DFT results

DFT (r2SCAN) predicts that the lanthanum palladium phosphide La₂Pd₃P₄ in P4̄m2 (remark: metallic, and in good metals electrons carry most of the heat) has a bulk over shear modulus of 2.04, a longitudinal sound speed of 5.25 km/s, a transverse sound speed of 2.86 km/s, a mean sound speed of 3.19 km/s, a Debye temperature of 356 K and a minimum lattice thermal conductivity of 0.86 W/(m K).

DFT (r2SCAN) predicts that intermetallic HoHg₃ in P6₃/mmc (remark: metallic, and in good metals electrons carry most of the heat) has a bulk over shear modulus of 3.87, a longitudinal sound speed of 2.64 km/s, a transverse sound speed of 1.16 km/s, a mean sound speed of 1.31 km/s, a Debye temperature of 137 K and a minimum lattice thermal conductivity of 0.34 W/(m K).

r2SCAN+rVV10 gives PdNF in P1̄ a bulk over shear modulus of 3.05, a longitudinal sound speed of 3.57 km/s, a transverse sound speed of 1.71 km/s, a mean sound speed of 1.92 km/s, a Debye temperature of 239 K and a minimum lattice thermal conductivity of 0.68 W/(m K).

r2SCAN+rVV10 gives C₁₂H₁₃N₃O₃ in P1̄ a bulk over shear modulus of 3.00, a longitudinal sound speed of 3.95 km/s, a transverse sound speed of 1.90 km/s, a mean sound speed of 2.13 km/s, a Debye temperature of 308 K and a minimum lattice thermal conductivity of 1.0 W/(m K).